DFT results

Task: estimate the DFT-r2SCAN result for an oxygen vacancy close to the interface between SiO2 and the polar faces of 4H-SiC (model 4) (3.3 Å into the amorphous SiO2 from interface 1, the Si face, (0001), of 4H-SiC against SiO2, total charge 0, reaction: Si-Si + a free H atom → Si• + H-Si, or a bridge of H) (remark: one path at one site in one model; may include a change elsewhere in the stack; not checked against measurements).
Answer: energy of the initial state relative to the neutral site alone and a free H atom -0.08 eV and energy of the final state relative to the neutral site alone and a free H atom -2.28 eV